Si2Cl6 adsorbed on bare Mo(110), coverage 0.89 per nm², intact
functional: r2SCAN+rVV10
remark: this method missed its lab check; at best metastable, as a reacted form is lower in r2SCAN+rVV10
adsorption energy (negative if bound): -1.01 eV

a-InGaZnO4 at a low density of 5.53 g/cm³, O atom (bonded to 1 Ga and 3 Zn; 2.82 Å from the defect) at interstitial H (charge +1; as a hydroxyl; nearest metals Ga at 2.4 Å, Ga at 2.6 Å, Zn at 2.6 Å, Zn at 2.9 Å and Ga at 3.0 Å)
functional: HSE06 on r2SCAN geometries
remark: such values missed their lab check; a learned potential made the glass
quadrupole coupling C_Q of ¹⁷O: -2.90 MHz

the gas-phase dissociation FeCpCl(CO)2 → FeCp(CO)2 + Cl
functional: B2GP-PLYP-D3(BJ)//ωB97X-D3(BJ)
remark: not checked against measurements; spin-contaminated
bond dissociation energy at 0 K: 2.78 eV

ferroelectric orthorhombic zirconia, substitutional Pt on the Zr site (Pt_Zr), growth conditions chosen to minimise the dopant's formation energy, chemical potentials of 0 eV (Pt) and -8.99 eV (Zr) referenced to the elements
functional: r2SCAN with HSE06 band edges
remark: not checked against measurements
formation energy with Fermi level at valence band top (charge -4): 15.21 eV
formation energy with Fermi level in mid gap: 1.50 eV

SiO2/Si0.75Ge0.25(001) strained to Si, mean line of the regular Si atoms inside the amorphous SiO2 in a stack
functional: PBEsol ΔSCF on HSE06 geometries
remark: one small model of the interface; the alloy is an ordered stand-in; includes this model's interface dipole
core-level Si 2p binding energy (from the valence band maximum of Si0.75Ge0.25, calibrated to one measured line): 103.75 eV

Si (silicon) (space group Fd-3m), Si PKA, PKA bonded to 4 Si, 144-atom supercell, T = 0 K, recoil about 3° off [100] and 52° from the direction to a bonded neighbor, impact parameter 1.9 Å with the Si atom 1.4 Å ahead, single trajectory at a PKA energy of 15.7 eV
functional: r2SCAN molecular dynamics
kinetic energy of the struck atom (at 3.26 fs): 14.94 eV
kinetic energy of the struck atom (at 5.51 fs): 13.73 eV
kinetic energy of the struck atom (at 7.86 fs): 12.21 eV
kinetic energy of the struck atom (at 11.67 fs): 9.99 eV
kinetic energy of the struck atom (at 17.34 fs): 8.17 eV
kinetic energy of the struck atom (at 24.99 fs): 7.60 eV

the reaction CH3N(CH2)CH3* → CH3N(CH)CH3* + H* on Al/Rh-terminated RhAl(110)
functional: harmonic transition-state theory on RPBE//rev-vdW-DF2
log10 of the forward rate constant in s⁻¹ (200 °C): 6.4
log10 of the forward rate constant in s⁻¹ (300 °C): 7.5
log10 of the forward rate constant in s⁻¹ (400 °C): 8.4
log10 of the backward rate constant in s⁻¹ (300 °C, per site at unit coverages): 4.1

CH3NC(CH3)NCH2 adsorbed on the Al/Ni termination of NiAl(110)
functional: optB88-vdW//rev-vdW-DF2
remark: the same calculation in rev-vdW-DF2 missed its lab check on binding energies
harmonic free energy of adsorption at 10 Pa (200 °C): -0.92 eV
harmonic free energy of adsorption at 10 Pa (300 °C): -0.61 eV
harmonic free energy of adsorption at 10 Pa (400 °C): -0.31 eV

the coincidence interface of Si-terminated CoSi2(111) with Al-terminated α-Al2O3(0001), matched at 7:4 surface cells, rotated by 19.1°, Al2O3 strained by 4.5% and 4.5%
functional: r2SCAN+rVV10
remark: not checked against measurements; an idealized interface; the partner is strained, as a thick film wouldn't be
work of cleaving inside the CoSi2, leaving its interfacial layer attached: 3.65 J/m²

interstitial H near the Si(110)/SiO2 interface, interface 2, 0.1 Å deep in Si, 2 bonded Si neighbours when charged +1, 1 when charged -1
functional: HSE06
remark: one site in one model; its depth differs with its charge; this method missed its lab check
transition level above valence band of Si (+1/-1): 0.76 eV
transition level below conduction band of Si (+1/-1): 0.37 eV
transition level above valence band of amorphous SiO2 (+1/-1): 4.36 eV
transition level below conduction band of amorphous SiO2 (+1/-1): 3.12 eV

amorphous SiO2 with 4.1 OH per nm², reaction OH* + ethanedithiol → C2H5S2* + H2O (ethanedithiol = 1,2-ethanedithiol), 1.45 nm² cell
functional: ωB97M-V//r2SCAN+rVV10
remark: r2SCAN+rVV10 missed its lab check on barriers; one patch of a glass that a learned potential made; the slab has a lower form
activation barrier (from the adsorbed state): 1.82 eV
transition-state energy (relative to the separated reactants): 0.94 eV

adsorbed Si2H6 + adsorbed Cl → adsorbed SiH3SiH2 + adsorbed HCl on Si-terminated C54-TiSi2(111)
functional: optB88-vdW//rev-vdW-DF2
remark: the same calculation in rev-vdW-DF2 missed its lab check; only an estimate, as no saddle converged
activation barrier from the separately adsorbed reactants: 1.06 eV

heavily N-doped 4H-SiC (P6_3mc) with 2.08% substitution on the C sublattice (1.0×10²¹ cm⁻³), ordered array of neutral impurities on quasi-cubic (k) sites, 4 nearest-neighbor Si, pure host's r2SCAN lattice, local symmetry 3m, spin-orbit coupling neglected
functional: HSE06 on r2SCAN geometries
remark: not checked against measurements; another form is close in energy, and other methods may prefer it
shift of the valence band edge on doping (aligned at the host's cores): -0.045 eV
spectral weight kept by the valence band edge: 98 %
share of the valence band edge on N: 0.7 %
shift of the conduction band edge on doping (aligned at the host's cores): -0.110 eV
spectral weight kept by the conduction band edge: 99 %
share of the conduction band edge on N: 1.9 %

SiH2(NMe2)2 adsorbed on bare Cu(111), coverage 1.14 per nm², intact
functional: vdW-DF2
remark: the same calculation in r2SCAN+rVV10 missed its lab check
adsorption energy (negative if bound): -0.53 eV

bare gold (111) facet, etch step HBr(g) → Br (on 3 Au) + H (on 1 Au) (HBr breaking its H-Br bond), cell area 1.16 nm²
functional: transition-state theory on rev-vdW-DF2//r2SCAN+rVV10
remark: not checked against measurements
log10 of the rate of crossing the barrier in s⁻¹ (from the gas at 1 Torr, per free site, 25 °C): 2.8
log10 of the rate of crossing the barrier in s⁻¹ (from the gas at 1 Torr, per free site, 250 °C): 2.8
log10 of the rate of crossing the barrier in s⁻¹ (from the gas at 1 Torr, per free site, 600 °C): 3.0
log10 of the rate constant of crossing the barrier in s⁻¹ (from the adsorbed state, 25 °C): 8.2
log10 of the rate constant of crossing the barrier in s⁻¹ (from the adsorbed state, 250 °C): 9.9
log10 of the rate constant of crossing the barrier in s⁻¹ (from the adsorbed state, 600 °C): 10.8

monoclinic hafnium oxide, complex formed by substitutional N on the O site and substitutional N on the O site (N_O–N_O), charge +1, spin 1/2, on the O site with 3 Hf at a mean 2.08 Å and the O site with 3 Hf at a mean 2.08 Å, about C1 symmetry, nucleus: N with 1 N at 1.36 Å and 3 Hf at 2.19 to 2.20 Å, part of the defect, 1.36 Å from the atom with the most spin
functional: HSE06
principal ¹⁴N hyperfine value (smallest in size): -8.78 MHz
principal ¹⁴N hyperfine value (middle in size): -9.30 MHz
principal ¹⁴N hyperfine value (largest in size): 29.1 MHz
core-polarization part of the isotropic ¹⁴N hyperfine coupling: -12.1 MHz